We ran DFT-r2SCAN on the scandium zirconium oxide ScZr₃O in Pm3̄m and found that its plasma energy is 4.20 eV, its RMS Fermi velocity is 3.54 ×10⁵ m/s and its ρ0 × λ is 10.4 ×10⁻¹⁶ Ω m². We ran DFT-r2SCAN on Ag₆InGa₅ intermetallic in C2/m and found that its plasma energy is 7.91 eV, its RMS Fermi velocity is 11.8 ×10⁵ m/s, its ρ0 × λ is 9.74 ×10⁻¹⁶ Ω m², its plasma frequency along the direction where it is lowest is 7.00 eV, its Drude plasma energy (maximum over directions) is 8.45 eV and its resistivity scaling figure of merit ρλ for the best axis is 8.64 ×10⁻¹⁶ Ω m². When SmScSi in I4/mmm is calculated with DFT-r2SCAN, the plasma energy is 2.19 eV, the RMS Fermi velocity is 2.92 ×10⁵ m/s, the ρ0 × λ is 32.3 ×10⁻¹⁶ Ω m², the plasma frequency along the direction where it is lowest is 1.57 eV, the Drude plasma energy (maximum over directions) is 2.45 eV and the resistivity scaling figure of merit ρλ for the best axis is 25.9 ×10⁻¹⁶ Ω m². When Sr₆IrZn intermetallic in C2/m is calculated with r2SCAN+rVV10, the plasma energy is 2.45 eV, the RMS Fermi velocity is 3.85 ×10⁵ m/s, the ρ0 × λ is 33.5 ×10⁻¹⁶ Ω m², the plasma frequency along the direction where it is lowest is 2.39 eV, the Drude plasma energy (maximum over directions) is 2.55 eV and the resistivity scaling figure of merit ρλ for the best axis is 30.5 ×10⁻¹⁶ Ω m². When ScZr₉Al₂ intermetallic in P4/mmm is calculated with DFT-r2SCAN, the plasma energy is 2.60 eV, the RMS Fermi velocity is 2.29 ×10⁵ m/s, the ρ0 × λ is 18.7 ×10⁻¹⁶ Ω m², the plasma frequency along the direction where it is lowest is 2.17 eV, the Drude plasma energy (maximum over directions) is 2.79 eV and the resistivity scaling figure of merit ρλ for the best axis is 16.1 ×10⁻¹⁶ Ω m². When NiPt₆Cu intermetallic in C2/m is calculated with DFT-r2SCAN, the plasma energy is 4.33 eV, the RMS Fermi velocity is 3.08 ×10⁵ m/s, the ρ0 × λ is 10.1 ×10⁻¹⁶ Ω m², the plasma frequency along the direction where it is lowest is 4.25 eV, the Drude plasma energy (maximum over directions) is 4.41 eV and the resistivity scaling figure of merit ρλ for the best axis is 9.43 ×10⁻¹⁶ Ω m². When ThFe4Al8 in I4/mmm is calculated with DFT-r2SCAN, the plasma energy is 2.59 eV, the RMS Fermi velocity is 2.78 ×10⁵ m/s, the ρ0 × λ is 22.0 ×10⁻¹⁶ Ω m², the plasma frequency along the direction where it is lowest is 2.35 eV, the Drude plasma energy (maximum over directions) is 3.01 eV and the resistivity scaling figure of merit ρλ for the best axis is 16.6 ×10⁻¹⁶ Ω m². When YScB4 in P6/mmm is calculated with DFT-r2SCAN, the plasma energy is 5.18 eV, the RMS Fermi velocity is 6.29 ×10⁵ m/s, the ρ0 × λ is 11.7 ×10⁻¹⁶ Ω m², the plasma frequency along the direction where it is lowest is 4.73 eV, the Drude plasma energy (maximum over directions) is 5.39 eV and the resistivity scaling figure of merit ρλ for the best axis is 10.6 ×10⁻¹⁶ Ω m². We ran DFT-r2SCAN on the chromium manganese arsenide CrMnAs₂ in P3̄m1 and found that its plasma energy is 4.38 eV, its RMS Fermi velocity is 6.06 ×10⁵ m/s, its ρ0 × λ is 16.5 ×10⁻¹⁶ Ω m², its plasma frequency along the direction where it is lowest is 4.32 eV, its Drude plasma energy (maximum over directions) is 4.41 eV and its resistivity scaling figure of merit ρλ for the best axis is 16.2 ×10⁻¹⁶ Ω m². When Ta₅Ge₃C in P6₃/mcm is calculated with DFT-r2SCAN, the plasma energy is 2.71 eV, the RMS Fermi velocity is 3.86 ×10⁵ m/s, the ρ0 × λ is 27.5 ×10⁻¹⁶ Ω m², the plasma frequency along the direction where it is lowest is 2.31 eV, the Drude plasma energy (maximum over directions) is 3.38 eV and the resistivity scaling figure of merit ρλ for the best axis is 18.5 ×10⁻¹⁶ Ω m². When YNi₆Ga₆ intermetallic in Immm is calculated with DFT-r2SCAN, the plasma energy is 3.64 eV, the RMS Fermi velocity is 3.42 ×10⁵ m/s, the ρ0 × λ is 14.9 ×10⁻¹⁶ Ω m², the plasma frequency along the direction where it is lowest is 2.65 eV, the Drude plasma energy (maximum over directions) is 4.94 eV and the resistivity scaling figure of merit ρλ for the best axis is 9.40 ×10⁻¹⁶ Ω m². When ordered Ba₀.₅Ca₀.₅Si in Pmc2₁ is calculated with DFT-r2SCAN, the plasma energy is 1.73 eV, the RMS Fermi velocity is 2.85 ×10⁵ m/s, the ρ0 × λ is 59.5 ×10⁻¹⁶ Ω m², the plasma frequency along the direction where it is lowest is 1.16 eV, the Drude plasma energy (maximum over directions) is 2.26 eV and the resistivity scaling figure of merit ρλ for the best axis is 42.1 ×10⁻¹⁶ Ω m². When Ba3Sc2Bi4 in C2/m is calculated with r2SCAN+rVV10, the plasma energy is 0.49 eV, the RMS Fermi velocity is 1.50 ×10⁵ m/s, the ρ0 × λ is 375 ×10⁻¹⁶ Ω m², the plasma frequency along the direction where it is lowest is 0.31 eV, the Drude plasma energy (maximum over directions) is 0.70 eV and the resistivity scaling figure of merit ρλ for the best axis is 212 ×10⁻¹⁶ Ω m². We ran DFT-r2SCAN on the bismuth molybdenum selenide BiMo₆Se₈ in R3̄ and found that its plasma energy is 1.42 eV, its RMS Fermi velocity is 1.84 ×10⁵ m/s, its ρ0 × λ is 47.0 ×10⁻¹⁶ Ω m², its plasma frequency along the direction where it is lowest is 1.23 eV, its Drude plasma energy (maximum over directions) is 1.74 eV and its resistivity scaling figure of merit ρλ for the best axis is 30.9 ×10⁻¹⁶ Ω m². We ran DFT-r2SCAN on La2Pt in C2/m and found that its plasma energy is 2.84 eV, its RMS Fermi velocity is 3.32 ×10⁵ m/s, its ρ0 × λ is 21.8 ×10⁻¹⁶ Ω m², its plasma frequency along the direction where it is lowest is 2.31 eV, its Drude plasma energy (maximum over directions) is 3.28 eV and its resistivity scaling figure of merit ρλ for the best axis is 17.4 ×10⁻¹⁶ Ω m². When ScNiRuZn intermetallic in Pmmm is calculated with DFT-r2SCAN, the plasma energy is 4.45 eV, the RMS Fermi velocity is 4.95 ×10⁵ m/s, the ρ0 × λ is 12.8 ×10⁻¹⁶ Ω m², the plasma frequency along the direction where it is lowest is 3.72 eV, the Drude plasma energy (maximum over directions) is 4.95 eV and the resistivity scaling figure of merit ρλ for the best axis is 10.0 ×10⁻¹⁶ Ω m². When YZrAu in P21/m is calculated with DFT-r2SCAN, the plasma energy is 3.02 eV, the RMS Fermi velocity is 3.20 ×10⁵ m/s, the ρ0 × λ is 19.1 ×10⁻¹⁶ Ω m², the plasma frequency along the direction where it is lowest is 1.70 eV, the Drude plasma energy (maximum over directions) is 3.67 eV and the resistivity scaling figure of merit ρλ for the best axis is 12.5 ×10⁻¹⁶ Ω m². When TiMn6Al6 in Imm2 is calculated with DFT-r2SCAN, the plasma energy is 1.74 eV, the RMS Fermi velocity is 2.33 ×10⁵ m/s, the ρ0 × λ is 39.7 ×10⁻¹⁶ Ω m², the plasma frequency along the direction where it is lowest is 1.53 eV, the Drude plasma energy (maximum over directions) is 2.05 eV and the resistivity scaling figure of merit ρλ for the best axis is 30.2 ×10⁻¹⁶ Ω m². We ran DFT-r2SCAN on La5GeSi2 in I4/mcm and found that its plasma energy is 1.87 eV, its RMS Fermi velocity is 2.51 ×10⁵ m/s, its ρ0 × λ is 38.0 ×10⁻¹⁶ Ω m², its plasma frequency along the direction where it is lowest is 1.63 eV, its Drude plasma energy (maximum over directions) is 1.98 eV and its resistivity scaling figure of merit ρλ for the best axis is 33.4 ×10⁻¹⁶ Ω m². We ran DFT-r2SCAN on ordered TiIn₀.₂Al₀.₈ in P4/mmm and found that its plasma energy is 4.18 eV, its RMS Fermi velocity is 3.74 ×10⁵ m/s, its ρ0 × λ is 11.2 ×10⁻¹⁶ Ω m², its plasma frequency along the direction where it is lowest is 2.36 eV, its Drude plasma energy (maximum over directions) is 4.84 eV and its resistivity scaling figure of merit ρλ for the best axis is 8.32 ×10⁻¹⁶ Ω m². When Fe3Ni in P4/mmm is calculated with DFT-r2SCAN, the plasma energy is 6.51 eV, the RMS Fermi velocity is 4.99 ×10⁵ m/s, the ρ0 × λ is 8.49 ×10⁻¹⁶ Ω m², the plasma frequency along the direction where it is lowest is 6.49 eV, the Drude plasma energy (maximum over directions) is 6.55 eV and the resistivity scaling figure of merit ρλ for the best axis is 7.89 ×10⁻¹⁶ Ω m². When TaIrGa intermetallic in P6̄2m is calculated with DFT-r2SCAN, the plasma energy is 3.19 eV, the RMS Fermi velocity is 4.17 ×10⁵ m/s, the ρ0 × λ is 21.2 ×10⁻¹⁶ Ω m², the plasma frequency along the direction where it is lowest is 2.28 eV, the Drude plasma energy (maximum over directions) is 4.49 eV and the resistivity scaling figure of merit ρλ for the best axis is 11.6 ×10⁻¹⁶ Ω m². We ran DFT-r2SCAN on NiAs-type MoN in P63/mmc and found that its plasma energy is 8.29 eV, its RMS Fermi velocity is 7.66 ×10⁵ m/s, its ρ0 × λ is 5.68 ×10⁻¹⁶ Ω m², its plasma frequency along the direction where it is lowest is 6.84 eV, its Drude plasma energy (maximum over directions) is 8.93 eV and its resistivity scaling figure of merit ρλ for the best axis is 4.89 ×10⁻¹⁶ Ω m². We ran DFT-r2SCAN on the manganese palladium rhodium sulfide MnPdRh₂S₈ in P2/m and found that its plasma energy is 2.62 eV, its RMS Fermi velocity is 3.03 ×10⁵ m/s, its ρ0 × λ is 23.4 ×10⁻¹⁶ Ω m², its plasma frequency along the direction where it is lowest is 2.32 eV, its Drude plasma energy (maximum over directions) is 2.92 eV and its resistivity scaling figure of merit ρλ for the best axis is 19.1 ×10⁻¹⁶ Ω m². We ran DFT-r2SCAN on CaMgAuZn in F-43m and found that its plasma energy is 6.99 eV, its RMS Fermi velocity is 8.97 ×10⁵ m/s and its ρ0 × λ is 9.49 ×10⁻¹⁶ Ω m². We ran DFT-r2SCAN on Ba₂Au₂Sn intermetallic in C2/c and found that its plasma energy is 1.79 eV, its RMS Fermi velocity is 4.28 ×10⁵ m/s, its ρ0 × λ is 72.0 ×10⁻¹⁶ Ω m², its plasma frequency along the direction where it is lowest is 1.24 eV, its Drude plasma energy (maximum over directions) is 2.50 eV and its resistivity scaling figure of merit ρλ for the best axis is 38.9 ×10⁻¹⁶ Ω m². When Y₃Cu₂Ag₄ intermetallic in C2/m is calculated with DFT-r2SCAN, the plasma energy is 4.40 eV, the RMS Fermi velocity is 4.76 ×10⁵ m/s, the ρ0 × λ is 13.3 ×10⁻¹⁶ Ω m², the plasma frequency along the direction where it is lowest is 3.05 eV, the Drude plasma energy (maximum over directions) is 5.17 eV and the resistivity scaling figure of merit ρλ for the best axis is 10.6 ×10⁻¹⁶ Ω m². When Mg₄Rh₂AgAu intermetallic in R3̄m is calculated with DFT-r2SCAN, the plasma energy is 5.91 eV, the RMS Fermi velocity is 7.21 ×10⁵ m/s, the ρ0 × λ is 10.9 ×10⁻¹⁶ Ω m², the plasma frequency along the direction where it is lowest is 5.75 eV, the Drude plasma energy (maximum over directions) is 5.99 eV and the resistivity scaling figure of merit ρλ for the best axis is 10.7 ×10⁻¹⁶ Ω m². We ran DFT-r2SCAN on T2-phase Ta₅GeB₂ and found that its plasma energy is 3.55 eV, its RMS Fermi velocity is 4.76 ×10⁵ m/s, its ρ0 × λ is 19.5 ×10⁻¹⁶ Ω m², its plasma frequency along the direction where it is lowest is 3.49 eV, its Drude plasma energy (maximum over directions) is 3.58 eV and its resistivity scaling figure of merit ρλ for the best axis is 18.5 ×10⁻¹⁶ Ω m². We ran DFT-r2SCAN on Ca₂LaCu₂Al₇ intermetallic in R3̄m and found that its plasma energy is 3.95 eV, its RMS Fermi velocity is 5.50 ×10⁵ m/s, its ρ0 × λ is 18.4 ×10⁻¹⁶ Ω m², its plasma frequency along the direction where it is lowest is 3.19 eV, its Drude plasma energy (maximum over directions) is 4.28 eV and its resistivity scaling figure of merit ρλ for the best axis is 15.6 ×10⁻¹⁶ Ω m². When ordered Hf₀.₅Zr₀.₅Ge in Pmc2₁ is calculated with DFT-r2SCAN, the plasma energy is 2.40 eV, the RMS Fermi velocity is 5.00 ×10⁵ m/s, the ρ0 × λ is 44.8 ×10⁻¹⁶ Ω m², the plasma frequency along the direction where it is lowest is 2.34 eV, the Drude plasma energy (maximum over directions) is 2.46 eV and the resistivity scaling figure of merit ρλ for the best axis is 43.6 ×10⁻¹⁶ Ω m². When Ba₂Pd₃PtSn₄ intermetallic in P4̄m2 is calculated with DFT-r2SCAN, the plasma energy is 4.34 eV, the RMS Fermi velocity is 5.92 ×10⁵ m/s, the ρ0 × λ is 15.8 ×10⁻¹⁶ Ω m², the plasma frequency along the direction where it is lowest is 2.71 eV, the Drude plasma energy (maximum over directions) is 4.96 eV and the resistivity scaling figure of merit ρλ for the best axis is 12.0 ×10⁻¹⁶ Ω m².